Calculated properties

1. In2AlGaTe4 (Cm): revTPSS (remark: doubtful: it includes the strain energy of another functional's geometry) mixing energy relative to InAlTe2 and InGaTe2 in the Cm structure -0.135 meV per atom